{"compound": "CHf4N3", "space_group": "R-3m, No. 166", "system": "(11-20) slab, 4.8 Å slab", "method": "revPBE", "density of states within about 0.2 eV of the Fermi level [states/eV per atom]": 0.539}
{"compound": "HfSnS2Se2", "space_group": "P2/m", "system": "sheet, 1 layer", "method": "LDA", "remark": "doubtful", "density of states within about 0.2 eV of the Fermi level [states/eV per atom]": 0.173}
{"compound": "Cu", "space_group": "Fm-3m", "system": "(110) surface, 3.9 Å film", "method": "PBE", "density of states within about 0.2 eV of the Fermi level [states/eV per atom]": 0.336}
{"compound": "Cd2Zr", "space_group": "I4/mmm, No. 139", "system": "(110) slab, 11.0 Å slab", "method": "PBEsol", "density of states within about 0.2 eV of the Fermi level [states/eV per atom]": 0.790}
{"compound": "PtSnTe4", "space_group": "Imma, No. 74", "system": "(110) slab, 8.5 Å slab", "method": "PBEsol", "density of states within about 0.2 eV of the Fermi level [states/eV per atom]": 0.284}
{"compound": "MgAg2Cd", "space_group": "Fm-3m", "system": "(110) surface, 4.7 Å film", "method": "LDA", "remark": "doubtful", "density of states within about 0.2 eV of the Fermi level [states/eV per atom]": 0.459}
{"compound": "TaSe2", "space_group": "P63/mmc", "system": "sheet, 2 layers", "method": "LDA", "density of states within about 0.2 eV of the Fermi level [states/eV per atom]": 0.801}
{"compound": "B4Co2Mo", "space_group": "Immm, No. 71", "system": "(001) slab, 18.6 Å slab", "method": "PBEsol", "density of states within about 0.2 eV of the Fermi level [states/eV per atom]": 0.363}
{"compound": "ordered Hf0.25Zr0.75", "space_group": "P-6m2, No. 187", "system": "(11-20) slab, 6.4 Å slab", "method": "PBEsol", "density of states within about 0.2 eV of the Fermi level [states/eV per atom]": 1.440}
{"compound": "ScVB2", "space_group": "Pmn21", "system": "(100) surface, 4.6 Å film", "method": "PBEsol", "density of states within about 0.2 eV of the Fermi level [states/eV per atom]": 0.576}
{"compound": "rutile O2V", "space_group": "P42/mnm, No. 136", "system": "(100) slab, 9.1 Å slab", "method": "PBEsol", "density of states within about 0.2 eV of the Fermi level [states/eV per atom]": 0.421, "spin polarisation near the Fermi level [%]": 87.97, "largest spin moment on one atom [μB]": 0.968}
{"compound": "C3HfNbTa", "space_group": "Imm2, No. 44", "system": "(010) slab, 6.7 Å slab", "method": "rev-vdW-DF2", "density of states within about 0.2 eV of the Fermi level [states/eV per atom]": 0.218}
{"compound": "Ca2CuO3", "space_group": "Immm, No. 71", "system": "(001) slab, 6.0 Å slab", "method": "LDA", "remark": "doubtful", "density of states within about 0.2 eV of the Fermi level [states/eV per atom]": 0.103}
{"compound": "Al3Cu2", "system": "(0001)-oriented slab, ca. 10 Å thick", "method": "PW91", "density of states within about 0.2 eV of the Fermi level [states/eV per atom]": 0.378}
{"compound": "Pb3C2Ge", "space_group": "P3m1", "method": "LDA", "density of states within about 0.2 eV of the Fermi level [states/eV per atom]": 0.257}
{"compound": "TiSi", "space_group": "Cmmm", "system": "(100) surface, 9.1 Å film", "method": "PBEsol", "density of states within about 0.2 eV of the Fermi level [states/eV per atom]": 0.839}
{"compound": "ThAl2", "space_group": "P6/mmm", "system": "(11-20) surface, 4.4 Å film", "method": "r²SCAN", "density of states within about 0.2 eV of the Fermi level [states/eV per atom]": 1.166}
{"compound": "RhRu3", "space_group": "Cmcm, No. 63", "system": "(001) slab, 6.5 Å slab", "method": "LDA", "density of states within about 0.2 eV of the Fermi level [states/eV per atom]": 1.288}
{"compound": "2H-NbS2", "system": "nanosheet, 2 layers thick", "method": "LDA", "density of states within about 0.2 eV of the Fermi level [states/eV per atom]": 0.829}
{"compound": "Cu3Ni", "space_group": "Pmmm, No. 47", "system": "(110) slab, 4.1 Å slab", "method": "PBEsol", "remark": "doubtful", "density of states within about 0.2 eV of the Fermi level [states/eV per atom]": 0.705}
{"compound": "MoS4Zr", "space_group": "Pmmn, No. 59", "system": "nanosheet, 1 ML", "method": "LDA", "density of states within about 0.2 eV of the Fermi level [states/eV per atom]": 0.585}
{"compound": "Ge2MoSi2Ti", "space_group": "C2, No. 5", "system": "(100) slab, 6.3 Å slab", "method": "r²SCAN", "density of states within about 0.2 eV of the Fermi level [states/eV per atom]": 0.597}
{"compound": "Ca2PtZn", "space_group": "Amm2, No. 38", "system": "(010) slab, 6.3 Å slab", "method": "PBEsol", "density of states within about 0.2 eV of the Fermi level [states/eV per atom]": 0.447}
{"compound": "Ni3Fe", "system": "(111) film, about 10 Å thick", "method": "PBEsol", "density of states within about 0.2 eV of the Fermi level [states/eV per atom]": 0.842, "spin polarisation near the Fermi level [%]": -66.45, "largest spin moment on one atom [μB]": 2.994}